First-principles data

SrAl4S7 [C2/c] was studied in HSE06, where its calculated energy band gap equals 3.86 eV.